First-principles data

Within DFT-HSE06, substitutional Zn (Zn_Si) in Si (charge 0, spin 1, about C3v symmetry, nucleus: Si with 4 Si at 2.35 to 2.37 Å, 3.84 Å from the atom with the most spin, mean of 6 alike) (remark: the ground state is unsure; sensitive to the k-mesh; the isotropic part lacks core polarization) is found to have a ²⁹Si A-tensor principal component of least magnitude of 0.50 MHz, a ²⁹Si principal hyperfine coupling constant (intermediate in magnitude) of 1.00 MHz and a ²⁹Si principal hyperfine coupling constant of largest magnitude of -6.10 MHz.
Y on Zr's site next to interstitial H in monoclinic ZrO2 (space group P21/c) (charge 0, C1 symmetry) was studied in PBEsol at r2SCAN's lattice, where its hydrogen–oxygen bond distance in the defect center equals 0.995 Å and its d(H···O) from the defect H to the closest acceptor it faces equals 1.873 Å.
the gas-phase ion-pair formation e⁻ + MnCl(CO)5 → MnCl(CO)4⁻ + CO⁺ + e⁻ was studied in B2GP-PLYP-D3(BJ)//ωB97X-D3(BJ) (remark: not checked against measurements; spin-contaminated), where its 0 K thermochemical limit for the reaction equals 13.42 eV.
silicon-doped P6₃mc GaN with 1.39% substitution on the gallium sublattice (6.1×10²⁰ dopant atoms/cm³) (periodic dopants in charge state q = 0, undoped lattice parameters from r2SCAN, w/o SOC) was studied in TASK on r2SCAN geometries (remark: not checked against measurements), where its ε_F − ε_c equals 0.939 eV.